Computed values

DFT (PBEsol) run on anatase-phase TiO2 with 1 Ti replaced by Sc and 1 O replaced by F in a cell of 8 formula units, lowest arrangement found, stress-free, space group Cmm2, the ideal anatase cell's axes a ≤ b, single domain at 0 K and fixed strain (remark: the same calculation in r2SCAN+rVV10 missed its lab check) finished: large-signal εr (E ∥ b, ±1 MV/cm) = 72.9, induced polarisation along the b axis at 1 MV/cm = 6.37 μC/cm², ESD at 1 MV/cm along b = 3.11 J/cm³
DFT (PBEsol) run on CaTiO3 perovskite, (111) film at 0% biaxial strain, space group Pmn21, pseudocubic axes a ≤ b ≤ c, single domain at 0 K and fixed strain (remark: the same calculation in r2SCAN+rVV10 missed its lab check; functionals disagree on whether it's polar; the cell is polar, so this may be a frozen ferroelectric's response; r2SCAN+rVV10 overestimates undoped CaTiO3's permittivity) finished: effective dielectric constant perpendicular to the film plane over a ±1 MV/cm field range = 245, induced polarization along the film normal at E = 1 MV/cm = 21.56 μC/cm², capacitive energy density at 1 MV/cm (E ⊥ film plane) = 6.98 J/cm³
DFT (PBEsol) run on Ruddlesden-Popper phase Ba2HfO4, (001) film at 0% biaxial strain, space group I4/mmm, the ideal Ruddlesden-Popper cell's axes a ≤ b, single domain at 0 K and fixed strain (remark: not checked against measurements) finished: effective dielectric constant perpendicular to the film plane over a ±1 MV/cm field range = 19.7, induced polarization along the film normal at E = 1 MV/cm = 1.66 μC/cm², capacitive energy density at 1 MV/cm (E ⊥ film plane) = 0.83 J/cm³
DFT (PBEsol) run on rutile TiO2, (001) film strained 50% of the way to the lattice of IrO2, space group P42/mnm, the ideal rutile cell's axes a ≤ b, single domain at 0 K and fixed strain (remark: the same calculation in r2SCAN+rVV10 missed its lab check; undoped rutile TiO2 comes out much too soft) finished: effective dielectric constant perpendicular to the film plane over a ±1 MV/cm field range = 343, induced polarization along the film normal at E = 1 MV/cm = 30.30 μC/cm², capacitive energy density at 1 MV/cm (E ⊥ film plane) = 11.97 J/cm³